## amorphous InGaZnO4 with 6.9 OH per nm², band of the skeletal bend at Al bonded to two Cl and two O (mixed with the Al-Cl stretch of Cl bonded to Al and In; Zn-O stretch of O bonded to Al and two Zn; one mode per cell) at the reacting site before the step O-AlCl2* + H2O → O-AlCl(OH)* + HCl (earlier: AlCl3 monomer binds at O-H and loses Cl as HCl), 1.2 nm² cell
rev-vdW-DF2 results
remark: not checked against measurements; one small patch, and a learned potential made the glass; less sure, as it couples to atoms that were held
IR intensity per cell from the dynamic dipole normal to the surface: 25 km/mol

## rutile (TiO$_2$), Re$_{Ti}$, total magnetization (μB): 3 for q = 0, 4 for q = -1
hybrid DFT (HSE06) results
remark: the spin is unsure; depends on the cell's size; such energies were too low in their lab check
E$_{opt}$ (vertical), electron photoionization to the conduction band from charge -1: 1.20 eV

## (V_O + H) near the interface of monolayer MoS$_2$ with an overlying amorphous HfO$_2$ film, 1.1 angstroms inside the HfO$_2$ (amorphous) from interface 1
r2SCAN+rVV10 results
remark: one site in one model; shallow levels aren't counted; the passivant doesn't stay bonded at the defect; includes a wider rearrangement of the stack
charge state stable throughout the bandgap of single-layer MoS$_2$: 3 e

## amorphous In-Zn oxide (In:Zn = 1:2), O atom (neighbours Zn at 1.98 Å (which has 4 O), In at 2.18 Å (5 O), In at 2.23 Å (6 O), Zn at 2.24 Å (3 O); 3.2 Å from the defect) at an O vacancy (charge 0; the missing O was bonded to 3 Zn; nearest metals Zn at 1.5 Å, Zn at 1.7 Å, Zn at 1.7 Å, Zn at 2.9 Å and Zn at 3.2 Å)
LAK ΔSCF on r2SCAN geometries results
remark: not checked against measurements; a learned potential made the glass
ΔE$_B$(O 1s) with respect to the pristine-film O average: -0.10 eV